Calculations on triclinic SrAu3Sb2 (P-1) with r2SCAN+rVV10 yield an Au–Sb nearest-neighbor distance of 2.66 Å and a Sr–Au nearest-neighbor distance of 3.23 Å.
With DFT-r2SCAN, we obtain for monoclinic Sc2Mn4Ga3C3 (C2/c) a Mn–C nearest-neighbor distance of 1.97 Å, a Sc–C nearest-neighbor distance of 2.27 Å and a nearest-neighbour Ga–Ga distance of 2.62 Å.
With DFT-r2SCAN, we obtain for tetragonal Sr2Rh4InGa3 (P-4m2) a Rh–Ga nearest-neighbor distance of 2.49 Å, a Rh–In nearest-neighbor distance of 2.61 Å and a Sr–Rh nearest-neighbor distance of 3.25 Å.
Calculations on hexagonal Ga3Ge (P63/mmc) with DFT-r2SCAN yield a nearest-neighbour Ga–Ga distance of 2.92 Å and a Ga–Ge nearest-neighbor distance of 2.92 Å.
Calculations on orthorhombic CaAg6Zn6 (Immm) with DFT-r2SCAN yield a nearest-neighbour Zn–Zn distance of 2.57 Å, an Ag–Zn nearest-neighbor distance of 2.69 Å, a nearest-neighbour Ag–Ag distance of 2.77 Å and a Ca–Ag nearest-neighbor distance of 3.14 Å.
Calculations on monoclinic CsHgAsO4 (P21/m) with DFT-r2SCAN yield an As–O nearest-neighbor distance of 1.67 Å, a Hg–O nearest-neighbor distance of 2.20 Å and a Cs–O nearest-neighbor distance of 3.03 Å.
With DFT-r2SCAN, we obtain for cubic YScCuZn (F-43m) a Sc–Cu nearest-neighbor distance of 2.95 Å, a Sc–Zn nearest-neighbor distance of 2.95 Å and an Y–Cu nearest-neighbor distance of 2.95 Å.
Calculations on YCo4B4 (P42/nmc) with DFT-r2SCAN yield a nearest-neighbour B–B distance of 1.76 Å, a Co–B nearest-neighbor distance of 2.04 Å and an Y–Co nearest-neighbor distance of 2.82 Å.
Calculations on triclinic OsBr3Cl2 (P-1) with r2SCAN+rVV10 yield an Os–Cl nearest-neighbor distance of 2.25 Å and an Os–Br nearest-neighbor distance of 2.38 Å.
Calculations on orthorhombic Ba11P10 (Immm) with r2SCAN+rVV10 yield a nearest-neighbour P–P distance of 2.15 Å and a Ba–P nearest-neighbor distance of 3.04 Å.
Calculations on monoclinic C12H8O4 (C2/c) with r2SCAN+rVV10 yield a H–O nearest-neighbor distance of 1.01 Å, a C–H nearest-neighbor distance of 1.08 Å, a C–O nearest-neighbor distance of 1.23 Å and a nearest-neighbour C–C distance of 1.37 Å.
With DFT-r2SCAN, we obtain for monoclinic BaSr2Y2Cu2PtO10 (Cm) a Cu–O nearest-neighbor distance of 1.91 Å, a Pt–O nearest-neighbor distance of 1.99 Å, an Y–O nearest-neighbor distance of 2.22 Å, a Sr–O nearest-neighbor distance of 2.40 Å and a Ba–O nearest-neighbor distance of 2.46 Å.